With SevenNet-l3i5 (machine-learned potential), we obtain for PtAg₂CuSn₂ (Immm) a ΔEf of -0.08 eV/atom.
Calculations on ScPd₂Ga (Cmcm) with DFT (PBEsol) yield a compression modulus of 138 GPa.
Calculations on ScPd₂Ga₇ (I4/mmm) with SevenNet-0 (machine-learned potential) yield a ΔEf of -0.49 eV/atom.
Calculations on Ga₆AlN₃As₄ (R3m) with r2SCAN meta-GGA yield a ΔEf of -0.25 eV/atom.
With HSEsol, we obtain for Mn₅FePt₂Ni₈ (P1̄) (-3% biaxial (001) strain at constant perpendicular cell length) an average DOS within approximately ±0.4 eV of the Fermi level of 0.325 states/eV per atom, a spin polarisation in the vicinity of the Fermi level of -34.66 % and a max. atomic spin moment ms of 3.833 Bohr magnetons.
With LDA+SOC, we obtain for Ti₂SnSe₆ (P3̄1m) an average DOS within approximately ±0.2 eV of the Fermi level of 0.389 states/eV per atom.
Calculations on RbCaVI₂Cl₄ (C2) (↑↓↑↓ spin stacking of (010) planes) with DFT (PBEsol) yield a magnetic moment of 0.00 Bohr magnetons per atom.
With HSE06 hybrid DFT, we obtain for CuAgAl₂S₃Te (P1) (P1 configuration, 50% heteroatomic pairs) a ΔE relative to the P1 ordered structure (67% unlike pairs) of 57.19 meV/atom.